gaseous NiF2, 10 Pa in a N2 background of 100 Pa
functional: unimolecular rate theory on CCSD(T)//PBE0-D3(BJ)
remark: the same calculation in ωB97M-V missed its lab check on main-group rates; the program warned about an electronic state; a large T1 diagnostic
log10 of the upper limit to the total single-step unimolecular decomposition rate in s⁻¹ at 100 °C: -59.1
log10 of the upper limit to the total single-step unimolecular decomposition rate in s⁻¹ at 200 °C: -44.3
log10 of the upper limit to the total single-step unimolecular decomposition rate in s⁻¹ at 300 °C: -34.7
log10 of the upper limit to the total single-step unimolecular decomposition rate in s⁻¹ at 400 °C: -28.0